DFT results

Formula  Case  Method  Remark  s-projected atomic spin population (PAW sphere) [electrons]  np↑ − np↓ within the atomic PAW sphere [electrons]
low-density amorphous InGaZnO₄ (5.24 g/cm³)  O atom (neighbours Zn at 1.95 Å (which has 4 O), Zn at 1.97 Å (4 O), In at 2.12 Å (6 O), In at 2.37 Å (6 O); 2.49 Å from the defect) at interstitial H (charge 0; as H on metal; nearest metals Zn at 1.8 Å, In at 2.4 Å, Zn at 2.6 Å, In at 2.7 Å and Zn at 2.8 Å)  r²SCAN  a learned potential made the glass; the structure isn't a minimum in HSE06; this form is never the stable one in HSE06  0.004  0.091